At the DD-r²SCANH level, Be3ZnSe4 (space group P-43m) (at 8 GPa) shows a theoretical min. direct gap of 3.812 eV.
At the r2SCAN meta-GGA level, orthorhombic ordered Ta0.5Nb0.5As0.5P0.5 (space group Pmm2) ((001) plane strained biaxially by -2%) shows a frequency of the lowest Γ-point optical mode (negative values denote imaginary frequencies) of 69.74 cm⁻¹.
At the HSE03 level, tetragonal Ir2MgAl (space group P4/mmm) shows a bulk elastic modulus of 197 GPa.
At the rev-vdW-DF2 level, tetragonal ordered Ga0.2Al0.8P0.4As0.6 (space group I-4m2) (uniaxial [110] strain of +1.5%, laterally clamped) shows an elastic strain energy of 1.709 meV atom⁻¹ and a uniaxial stress σ (positive in tension) of 1.667 GPa.